Calculated properties

- hexagonal LiIO3: r²SCAN+U r2SCAN+U BTE 4ph share of heat-carrying phonon scattering at T = 300 K 10.9 %
- MgNiF6 in R-3: r²SCAN+U r2SCAN+U BTE 4ph share of heat-carrying phonon scattering at T = 300 K 10.5 %
- LaMoO3 in Pnma, temperature: 300: r²SCAN+U r2SCAN+U BTE 4ph share of heat-carrying phonon scattering at T = 300 K 9.0 %, Λ_50 (r2SCAN+U phonon BTE, 300 K) 40.3 nm, gain in phonon thermal conductivity at 300 K with a single isotope per element (r2SCAN with a Hubbard U) 0.9 %
- NiTiTeO6 in P4_2nm, temperature: 300: r²SCAN+U r2SCAN+U BTE 4ph share of heat-carrying phonon scattering at T = 300 K 2.8 %, Λ_50 (r2SCAN+U phonon BTE, 300 K) 82.0 nm